Calculations on TaIrAl (I4mm, no. 107) with PET-OMat-S (machine-learned potential) yield a Voigt–Reuss–Hill shear modulus of 92.29 GPa, a modulus of elasticity (Hill average) of 240.1 GPa, an elastic stiffness coefficient c11 of 356.8 GPa, an elastic stiffness coefficient c12 of 106.0 GPa, an elastic stiffness coefficient c13 of 165.8 GPa and an elastic stiffness coefficient c33 of 232.7 GPa. Calculations on Cs4KCuO2Te (P4/mmm, no. 123) with PBEsol yield a Voigt–Reuss–Hill shear modulus of 7.51 GPa, a modulus of elasticity (Hill average) of 20.07 GPa, an elastic stiffness coefficient c11 of 36.02 GPa, an elastic stiffness coefficient c12 of 8.69 GPa and an elastic stiffness coefficient c13 of 13.49 GPa. Calculations on K2HfH6 (P-62m, no. 189) with PET-MAD-S 1.6 (machine-learned potential) yield a Voigt–Reuss–Hill shear modulus of 27.77 GPa, a modulus of elasticity (Hill average) of 67.88 GPa, an elastic stiffness coefficient c11 of 73.48 GPa, an elastic stiffness coefficient c12 of 25.07 GPa, an elastic stiffness coefficient c13 of 12.88 GPa and an elastic stiffness coefficient c33 of 122.5 GPa. With PBEsol, we obtain for CdIn2GeSb3As (Cm, no. 8) a Voigt–Reuss–Hill shear modulus of 21.73 GPa, a modulus of elasticity (Hill average) of 56.56 GPa, a highest Γ-point phonon frequency of the simulation cell of 231.7 cm⁻¹, an enthalpy of mixing ΔH_mix from the I-42m end members CdIn2GeAs4 and CdIn2GeSb4 of 8.854 meV/atom, a Hill-averaged Poisson ratio of 0.302 and a polycrystalline longitudinal elastic wave velocity vl of 3.664 km/s. Calculations on Rh3CuIn4 (P4/mmm, no. 123) with MACE-MPA-0 (machine-learned potential) yield a Voigt–Reuss–Hill shear modulus of 30.93 GPa, a modulus of elasticity (Hill average) of 85.56 GPa, an elastic stiffness coefficient c11 of 133.8 GPa, an elastic stiffness coefficient c12 of 117.6 GPa, an elastic stiffness coefficient c13 of 110.5 GPa and an elastic stiffness coefficient c33 of 155.4 GPa. With MACE-MPA-0 (machine-learned potential), we obtain for La2Zn2AsSbO2 (P4mm, no. 99) a Voigt–Reuss–Hill shear modulus of 29.09 GPa, a modulus of elasticity (Hill average) of 76.55 GPa, an elastic stiffness coefficient c11 of 130.9 GPa, an elastic stiffness coefficient c12 of 45.31 GPa, an elastic stiffness coefficient c13 of 49.77 GPa and an elastic stiffness coefficient c33 of 84.18 GPa. With LDA, we obtain for MgHfF6 (Fm-3m, no. 225) a Voigt–Reuss–Hill shear modulus of 40.61 GPa, a modulus of elasticity (Hill average) of 106.3 GPa, an elastic stiffness coefficient c11 of 246.5 GPa, an elastic stiffness coefficient c12 of 16.12 GPa and an elastic stiffness coefficient c44 of 16.58 GPa. Calculations on RuAl5 (P-3m1) with PET-OMat-S (machine-learned potential) yield a Voigt–Reuss–Hill shear modulus of 37.31 GPa, a modulus of elasticity (Hill average) of 99.35 GPa, an elastic stiffness coefficient c11 of 149.2 GPa, an elastic stiffness coefficient c12 of 66.08 GPa, an elastic stiffness coefficient c13 of 72.81 GPa and an elastic stiffness coefficient c33 of 164.5 GPa. Calculations on Sn6S3Te2Se (Cm, no. 8) with r2SCAN yield a Voigt–Reuss–Hill shear modulus of 13.33 GPa, a modulus of elasticity (Hill average) of 34.26 GPa, a highest Γ-point phonon frequency of the simulation cell of 195.5 cm⁻¹, a Hill-averaged Poisson ratio of 0.285, a polycrystalline longitudinal elastic wave velocity vl of 2.828 km/s and a polycrystalline shear wave velocity of 1.551 km/s. With SevenNet-0 (machine-learned potential), we obtain for LuCuOTe (P4/nmm) a Voigt–Reuss–Hill shear modulus of 25.24 GPa, a modulus of elasticity (Hill average) of 68.52 GPa, an elastic stiffness coefficient c11 of 137.4 GPa, an elastic stiffness coefficient c12 of 60.09 GPa, an elastic stiffness coefficient c13 of 54.07 GPa and an elastic stiffness coefficient c33 of 113.1 GPa. Calculations on AlBiSe2 (C2/c, no. 15) with MACE-MPA-0 (machine-learned potential) yield a Voigt–Reuss–Hill shear modulus of 15.00 GPa, a modulus of elasticity (Hill average) of 41.51 GPa, a highest Γ-point phonon frequency of the simulation cell of 303.4 cm⁻¹, a Hill-averaged Poisson ratio of 0.384, a polycrystalline longitudinal elastic wave velocity vl of 3.537 km/s and a polycrystalline shear wave velocity of 1.536 km/s. Calculations on In4TeSe2S (Cm, no. 8) with PET-MAD-S 1.6+D3(BJ) (machine-learned potential) yield a Voigt–Reuss–Hill shear modulus of 15.30 GPa, a modulus of elasticity (Hill average) of 38.91 GPa and a Hill-averaged Poisson ratio of 0.272. With MACE-MPA-0 (machine-learned potential), we obtain for Ti2FeZn3 (R-3m, no. 166) a Voigt–Reuss–Hill shear modulus of 57.99 GPa, a modulus of elasticity (Hill average) of 150.4 GPa, an elastic stiffness coefficient c11 of 185.6 GPa, an elastic stiffness coefficient c12 of 90.59 GPa, an elastic stiffness coefficient c13 of 81.67 GPa and an elastic stiffness coefficient c33 of 235.6 GPa. With SevenNet-0 (machine-learned potential), we obtain for HfTiNbN3 (I4mm) a Voigt–Reuss–Hill shear modulus of 103.5 GPa, a modulus of elasticity (Hill average) of 278.9 GPa, an elastic stiffness coefficient c11 of 423.0 GPa, an elastic stiffness coefficient c12 of 262.8 GPa, an elastic stiffness coefficient c13 of 230.5 GPa and an elastic stiffness coefficient c33 of 444.9 GPa. With PET-OMat-S (machine-learned potential), we obtain for CaNiCu2 (R3m, no. 160) a Voigt–Reuss–Hill shear modulus of 28.73 GPa, a modulus of elasticity (Hill average) of 74.85 GPa, an elastic stiffness coefficient c11 of 154.1 GPa, an elastic stiffness coefficient c12 of 60.81 GPa, an elastic stiffness coefficient c13 of 21.94 GPa and an elastic stiffness coefficient c33 of 87.81 GPa. With PET-OMAD-S (machine-learned potential), we obtain for TaNbV (Imma, no. 74) a Voigt–Reuss–Hill shear modulus of 38.48 GPa, a modulus of elasticity (Hill average) of 107.4 GPa, a highest Γ-point phonon frequency of the simulation cell of 350.1 cm⁻¹, an enthalpy of mixing ΔH_mix from the Fd-3m end members TaV2 and TaNb2 of 41.44 meV/atom, a Hill-averaged Poisson ratio of 0.396 and a polycrystalline longitudinal elastic wave velocity vl of 4.505 km/s. With MACE-MPA-0 (machine-learned potential), we obtain for Ba3RhO6 (C2/m) (remark: not the ground state) a Voigt–Reuss–Hill shear modulus of 20.99 GPa, a modulus of elasticity (Hill average) of 57.40 GPa, a Hill-averaged Poisson ratio of 0.368, a polycrystalline longitudinal elastic wave velocity vl of 4.162 km/s, a polycrystalline shear wave velocity of 1.905 km/s and an elastic-constant Debye temperature TD of 246.0 K. Calculations on Pt2CoNi (C2/m) with SevenNet-l3i5 (machine-learned potential) yield a Voigt–Reuss–Hill shear modulus of 73.62 GPa, a modulus of elasticity (Hill average) of 200.5 GPa, a Hill-averaged Poisson ratio of 0.362, a polycrystalline longitudinal elastic wave velocity vl of 4.683 km/s, a polycrystalline shear wave velocity of 2.178 km/s and an elastic-constant Debye temperature TD of 306.0 K. Calculations on HfNb2WO10 (P4mm, no. 99) with PET-OMat-S (machine-learned potential) yield a Voigt–Reuss–Hill shear modulus of 30.17 GPa, a modulus of elasticity (Hill average) of 82.65 GPa and a Hill-averaged Poisson ratio of 0.370. With MACE-MPA-0 (machine-learned potential), we obtain for AlPSe4 (I-4, no. 82) a Voigt–Reuss–Hill shear modulus of 10.81 GPa, a modulus of elasticity (Hill average) of 27.02 GPa, an elastic stiffness coefficient c11 of 33.22 GPa, an elastic stiffness coefficient c12 of 3.27 GPa, an elastic stiffness coefficient c13 of 15.73 GPa and an elastic stiffness coefficient c33 of 28.40 GPa. Calculations on ScRhAg2 (I4/mmm, no. 139) with PET-OMat-S (machine-learned potential) yield a Voigt–Reuss–Hill shear modulus of 46.57 GPa, a modulus of elasticity (Hill average) of 123.2 GPa, an elastic stiffness coefficient c11 of 157.6 GPa, an elastic stiffness coefficient c12 of 118.3 GPa, an elastic stiffness coefficient c13 of 86.91 GPa and an elastic stiffness coefficient c33 of 148.7 GPa. With PET-MAD-S 1.6 (machine-learned potential), we obtain for LiTaIrAl (F-43m, no. 216) a Voigt–Reuss–Hill shear modulus of 93.19 GPa, a modulus of elasticity (Hill average) of 239.5 GPa, an elastic stiffness coefficient c11 of 258.9 GPa, an elastic stiffness coefficient c12 of 149.1 GPa, an elastic stiffness coefficient c44 of 132.9 GPa and a Hill-averaged Poisson ratio of 0.285. With PBEsol, we obtain for SrCaSi (P4_2/mmc, no. 131) a Voigt–Reuss–Hill shear modulus of 18.83 GPa, a modulus of elasticity (Hill average) of 47.69 GPa, an elastic stiffness coefficient c11 of 60.40 GPa, an elastic stiffness coefficient c12 of 28.74 GPa, an elastic stiffness coefficient c13 of 13.81 GPa and an elastic stiffness coefficient c33 of 72.74 GPa. Calculations on Ba2ZrSnO6 (P4/mmm, no. 123) with MACE-MPA-0 (machine-learned potential) yield a Voigt–Reuss–Hill shear modulus of 82.25 GPa, a modulus of elasticity (Hill average) of 206.5 GPa, an elastic stiffness coefficient c11 of 259.4 GPa, an elastic stiffness coefficient c12 of 78.09 GPa, an elastic stiffness coefficient c13 of 80.83 GPa and an elastic stiffness coefficient c33 of 267.4 GPa.